Simulation summary

Formula & Symmetry & Functional & B_0 [GPa] \\
\hline
CuGaI4 & No. 10 & PET-OMAD-S+D3(BJ) (machine-learned potential) & 32 \\
wurtzite Si0.5Ge0.5 & - & DFT (LDA) & 86 \\